DFT results

[LDA] SnVTa2Se8 (space group P3m1, #156): net magnetization = 0.09 μ_B/atom